Computed values

* Li11Sr2Ga6 (R-3m): r²SCAN volume 19.1 Å³ per atom
* tetragonal CrKSe (P4/nmm), start: HSE06: spin-polarised G0W0@HSE06 height of the lowest empty d state above the conduction band bottom from one-shot GW on top of HSE06 3.03 eV